MACE-MPA-0 (machine-learned potential) gives monoclinic La6PSb5 (C2/m, #12) a bulk modulus of 51 GPa.
DFT (PBEsol) predicts that murdochite-type Mg6MnO8 has a bulk modulus of 145 GPa.
DFT (PBEsol) gives tetragonal Mn2Fe2PdNi3 (P4/mmm, #123) a bulk modulus of 176 GPa.
rVV10 predicts that Ni2Nb4S8TeSe3 (P1) has a bulk modulus of 41 GPa.
DFT (PBEsol) predicts that tetragonal AgAuSn2Sb2 (P-4m2, #115) has a bulk modulus of 71 GPa.
r2SCAN meta-GGA predicts that monoclinic Al3BAs3P (Cm, #8) has a bulk modulus of 89 GPa.
HSE06 hybrid DFT gives trigonal NbW4AlN6 (P3m1, #156) a bulk modulus of 284 GPa.
DFT (PBEsol) predicts that gittinsite (CaZrSi2O7) has a bulk modulus of 141 GPa.
DFT (PBEsol) predicts that tetragonal CoIn2 (I4/mcm, #140) has a bulk modulus of 53 GPa.
r2SCAN meta-GGA gives cubic Fe7InN2 (Fm-3m, #225) a bulk modulus of 192 GPa.
DFT (PBEsol) predicts that Hf4Ti3C3N4 (R3m) has a bulk modulus of 267 GPa.
DFT (PBEsol) gives trigonal ordered Mg0.5Cd0.25Hg0.25Se (P3m1, #156) a bulk modulus of 49 GPa.
DFT (PBEsol) gives TaW3Mo4 (Immm) a bulk modulus of 287 GPa.
PET-MAD-S 1.6+D3(BJ) (machine-learned potential) gives orthorhombic ordered Rb0.5K0.5Mg3CdP3 (Fmm2, #42) a bulk modulus of 34 GPa.
MACE-MPA-0 (machine-learned potential) predicts that hexagonal Ba2Au2SnAs (P-6m2, #187) has a bulk modulus of 41 GPa.
DFT (PBEsol) gives hexagonal Au3Ag3Ga (P6_3/m, #176) a bulk modulus of 135 GPa.